Within PBEsol, Cs2Mg2Zn6As3P3 (Fmm2) (Fmm2 order with 57% unlike pairs) (remark: doubtful: the gap is so narrow that the bands may be inverted) is found to have a harmonic average of the effective mass of holes over crystal directions of 0.284 m_e.

Within r2SCAN, Ta2SnO6 (C2/c, No. 15) is found to have an a of 17.29 Å, a lattice parameter b of 4.877 Å, a lattice parameter c of 5.563 Å, a density of 8.168 g/cm3, a mean nearest-neighbour distance of 1.938 Å and a lattice angle β of the conventional cell of 91.36 degrees.